Calculated properties

HSE06 run on N_O with added H near the a-Al₂O₃/a-InGa₃Zn₂O₈ interface, 6.3 Å into the amorphous InGa3Zn2O8 from interface 1 (remark: one site in one model; includes a wider rearrangement of the stack; an unsure charge correction; the passivant doesn't stay bonded at the defect; not checked against measurements) finished: Eb (positive if bound) vs. interstitial H 5.5 Å into amorphous InGa₃Zn₂O₈, EF at the valence band maximum of amorphous InGa₃Zn₂O₈ = -0.13 eV, binding energy (positive if bound) relative to interstitial H 5.5 Å into the amorphous InGa₃Zn₂O₈, Fermi level at mid-gap of amorphous InGa₃Zn₂O₈ = -0.13 eV
LC-ωPBE-D3(BJ)/SMD//B3LYP-D4 run on the aqueous cleavage of the Si-Ge bond of SiH3-GeH3 (a cluster model of SiGe) by OH⁻ with N(CH3)4⁺, 3 further explicit waters, etchant at 1 mol/L, its parts already together, associative path (remark: this method missed its lab check; no saddle was found, so a constrained structure stands in for it; in ωB97M-V/SMD it lies below a neighboring minimum, so is no barrier from that side) finished: Gibbs free energy of TS2 (Si–Ge bond cleavage) relative to the separated reactants at 25 °C = 37.7 kJ/mol
harmonic transition-state theory on rev-vdW-DF2 run on elementary step SiH₃N(CH₃)₂* → N(CH₃)₂* + SiH₃* over the Si termination of TaSi₂(101̄2) in the presence of preadsorbed chlorine (7.9 atoms/nm²), 1.53 nm² cell (remark: this method missed its lab check on clean surfaces' barriers; the surface itself rearranges; the layer rearranges into a higher form than its reference, and a lower one may exist; an adsorbed state may be short-lived; it may split as it lands; the layer has a lower arrangement that the search missed; may include a further rebuilding of the surface; may be too fast, as any rise to the separated fragments isn't counted) finished: log10 k_fwd (s⁻¹) at 200 °C = 7.3, log10 k_fwd (s⁻¹) at 300 °C = 8.4, log10 k_fwd (s⁻¹) at 400 °C = 9.2
PBEsol ΔSCF on r2SCAN+rVV10 geometries run on hydroxylated hexagonal La₂O₃(0001) surface at a coverage of 10.0 OH nm⁻², Al atom (in C2H5Al; bonded to C, and to 3 O of the surface) of the adsorbed product of the step O-H* + O-AlEt2* → (O)2AlEt* + C2H6 (earlier: AlEt3 monomer binds at O-H and loses Et as C2H6), coverage 0.83 per nm² (remark: its lab check passed, but had no case like this; one of several forms of this termination; the surface is metastable, as it has a lower form; its calibration, in a metal, may not carry over; the product may have lower forms; a little less sure, as it converged slowly) finished: Al 2p3/2 core ionization energy (relative to the vacuum level of the surface with no adsorbate, calibrated using one experimental peak) = 76.02 eV
r2SCAN+rVV10 run on Al(100) + 12.6 N/nm² (adsorbed on the bare surface), reaction N(g) → N(surface), 1.27 nm² cell (remark: this method missed its lab check; a rebuilt layer, which a real surface needn't reach) finished: average reaction energy from zero to this coverage = -7.10 eV
a mean-field microkinetic model on optB88-vdW//rev-vdW-DF2 (worse than guessing on published processes) run on thermal ALD of W on W(110) from W(CH3)6, then O3, doses: 10 Pa for 2 s then 100 Pa for 10 s, with 5 s purges (remark: this model missed its lab check; the growth of metal is probably false, as such processes give oxides; the model has no sink for the precursor's carbon, so any that stays limits growth; saturation is unsure, as dense layers rebuild the surface; self-limited growth) finished: net W growth per cycle at 300 °C = 2.3 atoms/nm², net W growth per cycle at 400 °C = 2.6 atoms/nm²
r2SCAN+rVV10 with HSE06 band edges run on cristobalite-like germanium diselenide [I4̄2d, no. 122], Mn incorporated on the Ge sublattice, with the pure elements as reservoirs (remark: not checked against measurements) finished: formation energy ΔEf with the Fermi level at the center of the bandgap = -0.27 eV, lowest-formation-energy charge state at midgap = -1 e
a collision-limit estimate on r2SCAN-D4//PBE0-D3(BJ) run on gas-phase reaction [Zr(vinyl)4]2 → 2 Zr(vinyl)4 (remark: not checked against measurements; at the collision or kT/h limit) finished: upper bound on log10(k∞/s⁻¹) at 300 °C = 13.1
PBEsol run on orthorhombic Pca2₁ ZrO₂, (011) film at +3% biaxial strain, uniform polarization reversal with oxygen crossing the cation planes, through Pbcm (remark: the same calculation in r2SCAN+rVV10 missed its lab check; real films switch at far lower fields) finished: forward-switching intrinsic Ec, from the steepest gradient of the energy–polarization path = 13.0 MV/cm, Ec (intrinsic, max. path slope, backward) = 13.1 MV/cm
rev-vdW-DF2 run on CH3 adsorbed on Ir(111) precovered with 1.9 acac per nm², 1.61 nm² cell, acac: acetylacetonate (remark: this method missed its lab check on clean surfaces) finished: E_ads (negative if bound) = -2.22 eV
ωB97M-V/SMD//B3LYP-D4 with no outer waters run on [Sn(C₂H₃N₃)₂(H₂O)₃]²⁺ in aqueous solution, roughly square pyramidal, singlet, ligand bound by 2 ring N, protonated at ring N ×2; ligand, in any protonation state: 1,2,4-triazole finished: lowest Wiberg bond order from Sn to the ligand's ring N = 0.38, highest Wiberg bond order from Sn to the ligand's ring N = 0.43, min. Sn–O(aqua) Wiberg bond order (WBO) = 0.14, largest Sn–water Wiberg bond order = 0.27
HISS + transition-state theory with a kT/h prefactor run on a regular Si-O bond near the interface of orthorhombic HfO2(100) on amorphous SiO2, 0.6 Å into the amorphous SiO2 from interface 1, total charge 0, reaction: among the atoms of Si-O + H2O, a step that breaks Hf-O, Hf-O and O-H and forms Hf-O and O-H (remark: one path at one site in one model; a more direct path may be much lower; not checked against measurements) finished: log₁₀ of the forward reaction rate (s⁻¹) including zero-point energy at 125 °C = -10.9, log₁₀ of the forward reaction rate (s⁻¹) including zero-point energy at 400 °C = -0.9, log10 k_−1 (k_−1 in s⁻¹, reverse step, ZPE-corrected) at 125 °C = 8.5, log10 k_−1 (k_−1 in s⁻¹, reverse step, ZPE-corrected) at 400 °C = 10.5
ωB97M-V/SMD//B3LYP-D4 run on wet-etch step in which aqueous OH⁻ breaks the Ge-O bond of the SiGe oxide model Ge(OH)₃-OSiH₃, 2 further explicit waters, etchant at 1 mol/L, associative path (remark: this method missed its lab check) finished: free energy of activation ΔG_act (25 °C, max. rise from reactants or any prior minimum) = 33.2 kJ/mol, log10 of the Eyring rate constant per bond (s⁻¹) at 25 °C and 1 M etchant = 7.0
ωB97X-D3(BJ) run on gas-phase reaction Ta(NH₂)I₄ + NH₃ → Ta(NH₂)₂I₃ + HI finished: entropy change of the reaction at 298 K and 1 bar = 8.5 J/(mol K), ZPE correction to ΔH_rxn = -10.0 kJ/mol
HISS run on Si vacancy decorated with 3 H atoms near the interface of Si₂N₂O on Si(001), 3.5 Å into the Si from interface 1 (remark: one site in one model; a broken-symmetry spin state; includes a wider rearrangement of the stack; not checked against measurements) finished: energy required to remove 3 H as free atoms, with the charge staying at 0 = 10.54 eV
rev-vdW-DF2 run on bare tetragonal SrTiO3(001), SrO-ended, ordered monolayer of C6H6O (R-OH → RO* + H*, R = phenyl, H* on a surface anion), 2.2 molecules per nm², 2 per cell (remark: this kind of calculation missed its lab check; such tilts were far too large) finished: average chain tilt angle with respect to the surface normal = 63 °